Simulation summary

Task: estimate the harmonic transition-state theory on rev-vdW-DF2 result for the surface reaction cyclo[CH2CH2CHCHCH](ads) → CpH(ads) + H(ads) on Mo5Si3(110) with Si termination (remark: this method missed its lab check on barriers).
Answer: base-10 logarithm of the forward reaction rate constant in s⁻¹ at 200 °C 8.3, base-10 logarithm of the forward reaction rate constant in s⁻¹ at 300 °C 9.0, base-10 logarithm of the forward reaction rate constant in s⁻¹ at 400 °C 9.6 and base-10 logarithm of the per-site reverse rate constant in s⁻¹ at 300 °C and unit coverages 5.3

Task: estimate the harmonic transition-state theory on optB88-vdW//rev-vdW-DF2 result for the Hf(NH)Cl3 + H → Hf(NH)Cl2 + HCl reaction with all species adsorbed on Hf/N-terminated HfN(100) (remark: the same calculation in rev-vdW-DF2 missed its lab check on barriers; freeing the products takes more than this barrier; the path's real top is probably higher; only an estimate, as no saddle converged; a reactant or product has no intact minimum).
Answer: base-10 logarithm of the per-site forward rate constant in s⁻¹ at 200 °C and unit coverages -20.3, base-10 logarithm of the per-site forward rate constant in s⁻¹ at 300 °C and unit coverages -14.3 and base-10 logarithm of the per-site forward rate constant in s⁻¹ at 400 °C and unit coverages -10.0